Simulation summary

r2SCAN+rVV10 predicts that tetragonal TiWC2 (P4/mmm) (partner: MgO(001)) has a work of adhesion to the MgO(001) surface from r2SCAN with the rVV10 van der Waals correction of 2.12 J/m^2.
r2SCAN+rVV10 predicts that Fm-3m SrO(100) on I4/m CsAgO(110) has a W_sep of 0.400 J/m^2, a shortest nearest-neighbor distance across the interface of 2.77 Å and an interface dipole (ID) of 1.12 eV.
r2SCAN+rVV10 with HSE06 band edges gives the hexagonal LaCu2 (0001)/B1 MgO (100) contact (remark: this method failed a lab check: a barrier's change between two metals on one substrate) an electron Schottky barrier of 3.20 eV and a hole Schottky barrier of 3.50 eV.
r2SCAN+rVV10 predicts that tetragonal GeO2 (110)/hexagonal AgCoO2 (10-10) has a W_sep of 0.484 J/m^2, a shortest nearest-neighbor distance across the interface of 2.54 Å and an interface dipole (ID) of 0.466 eV.